DFT (r2SCAN) predicts that In5Zn2Hf4 (space group P2/m, No. 10) has a (ρλ)_max (worst transport axis) of 64.6 ×10⁻¹⁶ Ω m².
DFT (r2SCAN) gives Ag3Sc5 (space group P4/mmm, No. 123) a (ρλ)_max (worst transport axis) of 112 ×10⁻¹⁶ Ω m².
DFT (r2SCAN) gives BaSrGe4 (space group Immm) a (ρλ)_max (worst transport axis) of 44.2 ×10⁻¹⁶ Ω m².
DFT (r2SCAN) predicts that V2GaN (space group R3m) has a (ρλ)_max (worst transport axis) of 25.4 ×10⁻¹⁶ Ω m².
DFT (r2SCAN) gives Ni4Zr3Si2 (space group P-62m, No. 189) a (ρλ)_max (worst transport axis) of 28.6 ×10⁻¹⁶ Ω m².
DFT (r2SCAN) gives ordered VW0.8Mo0.2 (space group P4/mmm, No. 123) a (ρλ)_max (worst transport axis) of 8.38 ×10⁻¹⁶ Ω m².
DFT (r2SCAN) gives AuPdV (space group I4mm, No. 107) a (ρλ)_max (worst transport axis) of 24.9 ×10⁻¹⁶ Ω m².
DFT (r2SCAN) gives Sr2AgIn4Al3 (space group P-4m2) a (ρλ)_max (worst transport axis) of 64.3 ×10⁻¹⁶ Ω m².